Calculated properties

HSE06 on r2SCAN geometries predicts that a Zn atom (bonded to 4 O; 3.60 Å from the defect) at an O vacancy holding two H (charge 0; as two H on metals; the missing O was bonded to 1 Ga and 2 Zn; nearest metals Zn at 1.5 Å, Zn at 2.7 Å, Zn at 2.8 Å, Zn at 3.5 Å and Ga at 3.5 Å) in InGaZnO4 (amorphous) (remark: such values missed their lab check; a learned potential made the glass; the structure isn't a minimum in HSE06; includes a lasting rearrangement of the glass) has a ⁶⁷Zn quadrupolar coupling constant C_Q of 40.6 MHz.